We ran DFT (LDA) on trigonal K₂Pb₂PSb(11-20) [P3m1, #156] (film thickness 6.7 Å) and found that its calculated minimum direct band gap is 0.517 eV.